compound; space group; case; method; result
BaPtCd; Cmcm; -; BEEF-vdW; electronic density of states near the Fermi level (within about 0.4 eV) 0.441 states/eV per atom
BaSrNb₂O₆; Fm3̄m; -; rSCAN; electronic density of states near the Fermi level (within about 0.4 eV) 0.256 states/eV per atom
HfTi₂V₆Mn₃; Immm; (001)-plane biaxial strain: -2.4%; HSE06; "electronic density of states near the Fermi level (within about 0.4 eV) 0.650 states/eV per atom; strain energy per atom 19.66 meV/atom; mean in-plane stress σ_∥ (positive = tensile) -9.986 GPa"
Sc₂RuAg₂; I4/mmm; -; PBEsol; electronic density of states near the Fermi level (within about 0.4 eV) 0.418 states/eV per atom
BaSrMg₄Ag₆; P6/mmm; (101̄0) in-plane biaxial strain of +4.5%, no out-of-plane cell relaxation; OFR2; electronic density of states near the Fermi level (within about 0.4 eV) 0.476 states/eV per atom
BaRhCoAs₂; F222; -; SOGGA; electronic density of states near the Fermi level (within about 0.4 eV) 0.734 states/eV per atom
AlNi3Pt4; I4/mmm; -; LDA; "electronic density of states near the Fermi level (within about 0.4 eV) 1.349 states/eV per atom; max. atomic spin moment m_s 0.000 Bohr magnetons"
Nb₃CuAu₂Zn₆; Cmmm; -; vdW-DF2; electronic density of states near the Fermi level (within about 0.4 eV) 0.462 states/eV per atom
TiGe₃Te₈; P2; -; r2SCAN; "electronic density of states near the Fermi level (within about 0.4 eV) 0.444 states/eV per atom; highest zone-center phonon frequency of the computed cell 228.7 cm-1"
Ba₂Br₅; Ibam; (001)-plane biaxial strain: -0.75%; optPBE-vdW; "electronic density of states near the Fermi level (within about 0.4 eV) 0.247 states/eV per atom; strain energy per atom 0.719 meV/atom; mean in-plane stress σ_∥ (positive = tensile) -0.421 GPa"
Y₄Zr₃ScP₄; C2/m; -; PBEsol; "electronic density of states near the Fermi level (within about 0.4 eV) 0.875 states/eV per atom; G_Hill 62.58 GPa; polycrystalline Young's modulus (Hill) 156.3 GPa; highest zone-center phonon frequency of the computed cell 295.8 cm-1; E_mix (ref. YScP and YZrP, both I4/mmm) 6.873 meV/atom; Poisson's ratio (Hill) 0.249"
Ti₄Bi₂Sb₅As; Amm2; (010)-plane biaxial strain: +1.2%; HSEsol; "electronic density of states near the Fermi level (within about 0.4 eV) 0.264 states/eV per atom; strain energy per atom 3.864 meV/atom; mean in-plane stress σ_∥ (positive = tensile) 2.465 GPa"
Ba₂Sr₃Pd; C2/m; -; r2SCAN+SOC; electronic density of states near the Fermi level (within about 0.4 eV) 0.974 states/eV per atom
LaGe₅; Immm; -; r2SCAN; electronic density of states near the Fermi level (within about 0.4 eV) 0.389 states/eV per atom
ZrTa2PdZn2; I4mm; -; vdW-DF-C09; electronic density of states near the Fermi level (within about 0.4 eV) 0.852 states/eV per atom
iron monogermanide; Pm3̄m; -; PBEsol; "electronic density of states near the Fermi level (within about 0.4 eV) 0.565 states/eV per atom; highest zone-center phonon frequency of the computed cell 299.3 cm-1"
Zr2TiNbGe2; P-4m2; -; HSE06; "electronic density of states near the Fermi level (within about 0.4 eV) 0.431 states/eV per atom; highest zone-center phonon frequency of the computed cell 335.8 cm-1; E_mix (ref. ZrTiGe and ZrNbGe, both P4/nmm) -17.64 meV/atom"
SrAuZn₂Si; Fmm2; -; PBEsol; "electronic density of states near the Fermi level (within about 0.4 eV) 0.319 states/eV per atom; highest zone-center phonon frequency of the computed cell 316.6 cm-1; E_mix (ref. SrAuZn₃ and SrAuSi₃, both I4mm) -76.07 meV/atom"
tantalum(IV) fluoride; Fmmm; -; optB86b-vdW; electronic density of states near the Fermi level (within about 0.4 eV) 0.533 states/eV per atom
PdIn₂; I4/mcm; -; WC; electronic density of states near the Fermi level (within about 0.4 eV) 0.391 states/eV per atom
NbAu₃; R3̄m; -; optB86b-vdW; electronic density of states near the Fermi level (within about 0.4 eV) 1.685 states/eV per atom
Ta₉Sn₂Pb; C2/m; (100)-plane biaxial strain: -3.6%; PBEsol; "electronic density of states near the Fermi level (within about 0.4 eV) 0.920 states/eV per atom; strain energy per atom 22.45 meV/atom"
MgMnPt₂; Pmmm; -; PBEsol+SOC; "electronic density of states near the Fermi level (within about 0.4 eV) 0.386 states/eV per atom; max. atomic spin moment m_s 3.813 Bohr magnetons; maximum absolute m_orb over all atomic sites 0.030 Bohr magnetons"
Ca₃Pb₆BiSb₂; C2/m; keeping the Ca₃In₆BiSb₂ lattice; PBEsol; electronic density of states near the Fermi level (within about 0.4 eV) 0.474 states/eV per atom